First-principles data

alpha-Al2O3 [R-3c], C on O's site next to Zr on Al's site, charge +1, C1 symmetry, local vibrational mode: the only one | r2SCAN (remark: its lab check passed, but had no case like this; may lie within the host's longitudinal optical band) | isotope shift of the harmonic wavenumber (¹³C in place of ¹²C at the defect's C): -15.3 cm-1
zinc oxide (ZnO), complex of a S substitutional on O and a Cu substitutional on Zn (S_O–Cu_Zn), charge +2, C1 symmetry, local vibrational mode: the 3rd highest of 3 found about its light atoms, mostly of atoms other than the defect's S, in a phonon gap | r2SCAN (remark: its lab check passed, but had no case like this) | isotope shift of the harmonic wavenumber (³⁴S in place of ³²S at the defect's S): -0.8 cm-1 | isotope shift of the harmonic wavenumber (¹⁸O in place of ¹⁶O at an O 1.66 Å from the defect's S): -9.1 cm-1
zinc-blende AlAs [F-43m], O on As's site next to a vacancy of Al, charge 0, C3v symmetry, local vibrational mode: the 5th highest of 5, 2-fold degenerate, in a phonon gap | r2SCAN (remark: its lab check passed, but had no case like this; the ground state's spin is unsure) | isotope shift of the harmonic wavenumber (¹⁸O in place of ¹⁶O at the defect's O): -1.9 cm-1
2H-tungsten disulfide [P6_3/mmc], complex of an interstitial H atom and a Cl substitutional on S (H_i–Cl_S), 2H polytype, at the measured lattice, charge -1, Cs symmetry, local vibrational mode: the 2nd highest of 5 | r2SCAN | isotope shift of the harmonic wavenumber (D in place of the defect's H): -388.8 cm-1 | harmonic H/D wavenumber ratio (D in place of the defect's H): 1.407
baddeleyite (zirconium dioxide), complex of the Zr vacancy and a Si substitutional on Zr (V_Zr–Si_Zr), charge -4, C1 symmetry, local vibrational mode: the highest of 3, mainly a stretch of O-Si | r2SCAN (remark: its lab check passed, but had no case like this) | isotope shift of the harmonic wavenumber (³⁰Si in place of ²⁸Si at the defect's Si): -13.3 cm-1 | isotope shift of the harmonic wavenumber (¹⁸O in place of ¹⁶O at an O 1.58 Å from the defect's Si): -22.6 cm-1
alpha-SnO [P4/nmm], In on Sn's site next to N on O's site, charge 0, Cs symmetry, local vibrational mode: the 2nd highest of 2 | r2SCAN (remark: its lab check passed, but had no case like this) | isotope shift of the harmonic wavenumber (¹⁵N in place of ¹⁴N at the defect's N): -12.7 cm-1
gallium nitride (GaN), complex of a Mn substitutional on Ga and a B substitutional on Ga (Mn_Ga–B_Ga), charge -1, C1 symmetry, local vibrational mode: the 7th highest of 7, in a phonon gap | r2SCAN (remark: its lab check passed, but had no case like this) | isotope shift of the harmonic wavenumber (¹⁰B in place of ¹¹B at the defect's B): 4.0 cm-1
gallium phosphide (GaP), complex of the P vacancy and a N substitutional on P (V_P–N_P), charge +1, C1 symmetry, local vibrational mode: the highest of 3, mainly a stretch of Ga-N | r2SCAN | isotope shift of the harmonic wavenumber (¹⁵N in place of ¹⁴N at the defect's N): -16.8 cm-1
HfO2 [Pca21], vacancy of O next to interstitial H, charge -3, at a 3-fold site of O, C1 symmetry, local vibrational mode: the highest of 3 | r2SCAN (remark: the structure may be metastable in r2SCAN) | isotope shift of the harmonic wavenumber (D in place of the defect's H): -540.5 cm-1 | harmonic H/D wavenumber ratio (D in place of the defect's H): 1.408
4H-SiC [P63mc], C on Si's site next to C on Si's site, 4H polytype, charge +1, C1 symmetry, local vibrational mode: the 5th highest of 5, in a phonon gap | r2SCAN (remark: its lab check passed, but had no case like this) | isotope shift of the harmonic wavenumber (¹³C in place of ¹²C at both of the defect's C): -3.3 cm-1
cubic indium(III) oxide, complex of a Si substitutional on In and a Si substitutional on In (Si_In–Si_In), charge +2, C1 symmetry, local vibrational mode: the highest of 8 found about its light atoms, mainly a stretch of O-Si | r2SCAN (remark: its lab check passed, but had no case like this; further local modes may be missing) | isotope shift of the harmonic wavenumber (³⁰Si in place of ²⁸Si at both of the defect's Si): -7.3 cm-1 | isotope shift of the harmonic wavenumber (¹⁸O in place of ¹⁶O at an O 1.66 Å from the defect's Si): -25.1 cm-1
α-quartz germania [P3_121], interstitial H atom (H_i), charge +1, C1 symmetry, local vibrational mode: the 2nd highest of 3, a bend or wag of H across its bond to O | r2SCAN | isotope shift of the harmonic wavenumber (¹⁸O in place of ¹⁶O at an O 0.99 Å from the defect's H): -5.4 cm-1
gallium arsenide (GaAs), complex of an interstitial Li atom and antisite Ga on the As sublattice (Li_i–Ga_As), charge 0, Cs but nearly C3v symmetry, local vibrational mode: the 4th highest of 4, mostly of atoms other than the defect's Li | r2SCAN (remark: a nearby empty level may soften the modes too much; may lie within the host's longitudinal optical band) | isotope shift of the harmonic wavenumber (⁶Li in place of ⁷Li at the defect's Li): 0.9 cm-1
monoclinic IGZO (InGaZnO4) [P2/m], complex of the In vacancy and a N substitutional on O (V_In–N_O), Ga and Zn ordered in rows, charge +1, C1 symmetry, local vibrational mode: the highest of 3 found about its light atoms | r2SCAN (remark: its lab check passed, but had no case like this; the defect has a further local mode, which wasn't calculated) | isotope shift of the harmonic wavenumber (¹⁵N in place of ¹⁴N at the defect's N): -20.8 cm-1
HfSiO4 [I41/amd], N on O's site next to Si on Hf's site, charge 0, Cs symmetry, local vibrational mode: the highest of 3, mainly a stretch of Si-N, in a phonon gap | r2SCAN (remark: its lab check passed, but had no case like this; may depend on the cell's size and k-points) | isotope shift of the harmonic wavenumber (¹⁵N in place of ¹⁴N at the defect's N): -16.2 cm-1 | isotope shift of the harmonic wavenumber (³⁰Si in place of ²⁸Si at a Si 1.77 Å from the defect's N): -4.1 cm-1
magnesium oxide (MgO), complex of a Sc substitutional on Mg and a B substitutional on Mg (Sc_Mg–B_Mg), charge +1, Cs symmetry, local vibrational mode: the 2nd highest of 3 | r2SCAN (remark: its lab check passed, but had no case like this) | isotope shift of the harmonic wavenumber (¹⁰B in place of ¹¹B at the defect's B): 22.4 cm-1